Simulation summary

CuCrTe2 [R3m] by DFT (r2SCAN) -> crystallographic density D<sub>x</sub> 6.45 g/cm³, cohesive energy E<sub>c</sub> 3.29 eV per atom, total density of states (TDOS) at E<sub>F</sub> 0.25 per eV per atom
Mo<sub>2</sub>NdNaO<sub>8</sub> [I-4, No. 82] by DFT (r2SCAN) -> crystallographic density D<sub>x</sub> 5.04 g/cm³, E<sub>hull</sub> (compound itself excluded from the hull) -41 meV/atom
Hf6CN2 [P-31m] by DFT (r2SCAN) -> crystallographic density D<sub>x</sub> 12.98 g/cm³, E<sub>hull</sub> (compound itself excluded from the hull) 19 meV/atom, cohesive energy E<sub>c</sub> 7.31 eV per atom, total density of states (TDOS) at E<sub>F</sub> 0.81 per eV per atom
PtMgO<sub>3</sub> [R-3, No. 148] by DFT (r2SCAN) -> crystallographic density D<sub>x</sub> 8.25 g/cm³, E<sub>hull</sub> (compound itself excluded from the hull) 18 meV/atom, cohesive energy E<sub>c</sub> 4.76 eV per atom
Rh<sub>4</sub>Mg<sub>3</sub>Sb [R-3m, No. 166] by DFT (r2SCAN) -> crystallographic density D<sub>x</sub> 8.32 g/cm³, E<sub>hull</sub> (compound itself excluded from the hull) 14 meV/atom, cohesive energy E<sub>c</sub> 4.32 eV per atom, total density of states (TDOS) at E<sub>F</sub> 0.22 per eV per atom
AlY [Cmcm, No. 63] by DFT (r2SCAN) -> crystallographic density D<sub>x</sub> 3.76 g/cm³, E<sub>hull</sub> (compound itself excluded from the hull) 9 meV/atom, cohesive energy E<sub>c</sub> 4.33 eV per atom, total density of states (TDOS) at E<sub>F</sub> 0.64 per eV per atom [expt.: density = 3.921 g/cm³ (X-ray density)]
InGe<sub>2</sub>Te<sub>3</sub> [Immm, No. 71] by r²SCAN+rVV10 -> crystallographic density D<sub>x</sub> 6.49 g/cm³, E<sub>hull</sub> (compound itself excluded from the hull) 92 meV/atom, cohesive energy E<sub>c</sub> 3.16 eV per atom, total density of states (TDOS) at E<sub>F</sub> 0.38 per eV per atom
V<sub>3</sub>ZrO<sub>9</sub> [C2/c, No. 15] by DFT (r2SCAN) -> crystallographic density D<sub>x</sub> 2.92 g/cm³, E<sub>hull</sub> (compound itself excluded from the hull) 45 meV/atom, cohesive energy E<sub>c</sub> 6.27 eV per atom
V<sub>5</sub>Nb [P-3m1, No. 164] by DFT (r2SCAN) -> crystallographic density D<sub>x</sub> 6.58 g/cm³, E<sub>hull</sub> (compound itself excluded from the hull) 27 meV/atom, total density of states (TDOS) at E<sub>F</sub> 0.79 per eV per atom
Sb<sub>3</sub>Te<sub>2</sub>S<sub>2</sub> [C2/m, No. 12] by r²SCAN+rVV10 -> crystallographic density D<sub>x</sub> 5.52 g/cm³, E<sub>hull</sub> (compound itself excluded from the hull) 119 meV/atom, cohesive energy E<sub>c</sub> 2.89 eV per atom, total density of states (TDOS) at E<sub>F</sub> 0.24 per eV per atom
YAsTe [Pnma, No. 62] by DFT (r2SCAN) -> crystallographic density D<sub>x</sub> 6.33 g/cm³, E<sub>hull</sub> (compound itself excluded from the hull) -13 meV/atom, cohesive energy E<sub>c</sub> 4.45 eV per atom
TlAs [C2/m] by DFT (r2SCAN) -> crystallographic density D<sub>x</sub> 8.11 g/cm³, E<sub>hull</sub> (compound itself excluded from the hull) 22 meV/atom, cohesive energy E<sub>c</sub> 2.49 eV per atom, total density of states (TDOS) at E<sub>F</sub> 0.28 per eV per atom
zinc-blende GeSi by DFT (r2SCAN) -> crystallographic density D<sub>x</sub> 3.92 g/cm³, E<sub>hull</sub> (compound itself excluded from the hull) 13 meV/atom, cohesive energy E<sub>c</sub> 4.26 eV per atom
AlAsO4 [I-4] by DFT (r2SCAN) -> crystallographic density D<sub>x</sub> 2.82 g/cm³, E<sub>hull</sub> (compound itself excluded from the hull) 13 meV/atom, cohesive energy E<sub>c</sub> 5.13 eV per atom [expt.: AlAsO4 (alarsite, P3121): density = 3.32 g/cm³]
V<sub>2</sub>O<sub>3</sub>F<sub>3</sub> [P1, No. 1] by DFT (r2SCAN) -> crystallographic density D<sub>x</sub> 3.37 g/cm³, cohesive energy E<sub>c</sub> 5.36 eV per atom
ilmenite-type NbLiO<sub>3</sub> [R-3, No. 148] by rev-vdW-DF2 -> crystallographic density D<sub>x</sub> 4.39 g/cm³, E<sub>hull</sub> (compound itself excluded from the hull) 28 meV/atom [expt.: NbLiO3 (R3c): density = 4700 kg/m³ (single crystal, trigonal 3m)]